DFT-LDA gives Ag3CaLi2 (space group P-3m1, trigonal) (remark: doubtful: the cell and its end members may not have kept one structure) an energy of mixing from LiAg and CaAg in the Pm-3m structure of 42.06 meV/atom.